Simulation summary

harmonic transition-state theory on optB88-vdW//rev-vdW-DF2 gives CH₂CHC* → CHCHC* + H* on Mo(321) (remark: the same calculation in rev-vdW-DF2 missed its lab check on barriers) a 200 °C forward rate constant, log10(k/s⁻¹) of 7.8, a 300 °C forward rate constant, log10(k/s⁻¹) of 8.8, a 400 °C forward rate constant, log10(k/s⁻¹) of 9.4 and a log10 of the site-normalized backward rate constant in s⁻¹ at unit coverages, 300 °C of 4.1.
r2SCAN+rVV10 gives monoclinic P21/c HfO₂ with 6.25% cation-site Gd doping and 1.56% of O sites vacant for charge compensation (film constrained in plane to the (001) net of the polar phase, biaxially strained by -1%, own lowest-energy orientation, alloy modeled by one Hf₃₀Gd₂O₆₃ SQS) a cell volume normalized per cation site of 34.16 Å³ and a mean in-plane stress (tensile positive) of -5.6 GPa.
ωB97M-V//ωB97X-D3(BJ) gives the vapor-phase ligand metathesis of Rh(CH₂CHCH₂)₃ with Al(CH₃)₃ giving Rh(CH₂CHCH₂)₂(CH₃) and Al(CH₂CHCH₂)(CH₃)₂ (remark: not checked against measurements) an enthalpy of reaction at 298 K of 72.6 kJ/mol, a ΔG of reaction at 100 °C and 1 bar of 65.7 kJ/mol, a ΔG of reaction at 200 °C and 1 bar of 63.6 kJ/mol, a ΔG of reaction at 300 °C and 1 bar of 61.5 kJ/mol and a ΔG of reaction at 400 °C and 1 bar of 59.3 kJ/mol.
r2SCAN gives V at the Cu(111)/β-Si₃N₄(0001) coincidence interface (most stable site, solute coverage 1 atom per 0.50 nm², 9:1 coincidence cell, 0° rotation, Si₃N₄ strained -0.3% and -0.3%) (remark: an idealized interface, with no sites tried inside the Si3N4) a solute-to-nearest-N distance for the V solute of 1.93 Å, a solute-to-nearest-Cu distance for the V solute of 2.49 Å, a solute-to-nearest-Si distance for the V solute of 2.60 Å, a QTAIM charge of the V solute of 1.15 e, a Hirshfeld-partitioned magnetic moment of solute V of 1.80 μB and a V solute Voronoi volume of 12.6 Å³.